DFT results

Crystal & Symmetry & Functional & net spin moment [μB/atom] \\
\hline
Bi$_2$SeS$_2$ & R-3m & r²SCAN & 0.00 \\